Task: estimate the PBEsol result for trigonal HgZnSSe (P3m1, No. 156) (+1% (0001) biaxial strain).
Answer: energy relative to the unstrained structure 1.349 meV/atom and average in-plane stress (tensile positive) 0.905 GPa

Task: estimate the PET-OMAD-S (machine-learned potential) result for Sn5S4Se (R-3m) (remark: without LO-TO splitting).
Answer: top zone-centre optical mode 212 1/cm

Task: estimate the HSE06 result for monoclinic SnBiF5 (C2/c, No. 15).
Answer: computed Eg^dir 4.017 eV

Task: estimate the MS2 result for cubic LiScPtSn (F-43m, No. 216).
Answer: E_form -1.0 eV per atom

Task: estimate the r²SCAN result for C15 TiCr2.
Answer: unit cell dimension a 6.823 Å, mass per unit volume 6.351 g/cm3, average distance from each atom to its closest neighbor 2.551 Å, minimum distance from Cr to its nearest neighbors 2.412 Å and maximum distance from Cr to its first-shell neighbors 2.412 Å
In the lab, it shows a = 6.932 Å (C15).

Q: What does r2SCAN+SOC give for tetragonal Nb5Mo3 (P4/mmm, No. 123)?
A: The electronic DOS in a window of about ±0.2 eV centered on the Fermi energy is 0.815 states/eV per atom.

Task: estimate the PBEsol result for orthorhombic Al2O3 (Cmc21, No. 36) (+3% (001) biaxial strain).
Answer: energy relative to the unstrained structure 16.96 meV/atom and average in-plane stress (tensile positive) 6.968 GPa

Task: estimate the r²SCAN result for trigonal TiWVC3 (P3m1, No. 156) (remark: without LO-TO splitting).
Answer: top zone-centre optical mode 683 1/cm

Q: What does SOGGA give for monoclinic NiPt5Cu4Ga2 (C2/m, No. 12)?
A: The cell volume per atom is 13 A^3/atom.

Q: What does r²SCAN give for GaAl4PAs4 (Imm2)?
A: The softest optical mode frequency at q = 0 (negative if unstable) is 80.27 1/cm, the average high-frequency dielectric constant is 8.530 and the static refractive index n(0) averaged over directions is 2.921.

Q: What does r2SCAN+D3(BJ)-ATM give for orthorhombic Al2PSb (Pmc21, No. 26) (remark: doubtful)?
A: The average high-frequency dielectric constant is 8.984 and the static refractive index n(0) averaged over directions is 2.997.

Task: estimate the HISS result for ScAgAl (Amm2).
Answer: computed energy band gap 0.0 eV

Task: estimate the SevenNet-l3i5 (machine-learned potential) result for rhombohedral FeZnSn2O6 (R3, No. 146) (remark: without LO-TO splitting).
Answer: top zone-centre optical mode 555 1/cm

Q: What does PBEsol give for rhombohedral Rb3NbSeTe3 (R3m, No. 160) ((0001) biaxial strain, ε∥ = +2.4%, ε⊥ = 0)?
A: The computed Eg^dir is 1.228 eV.

Task: estimate the HSE06 result for hexagonal Zr3PtAl3Ge2 (P-62m, No. 189).
Answer: computed energy band gap 0.0 eV

Task: estimate the HSE06 result for rhombohedral Zn2Ga2O5 (R3m, No. 160) (-1.5% (10-10) biaxial strain) (remark: without LO-TO splitting).
Answer: top zone-centre optical mode 687 1/cm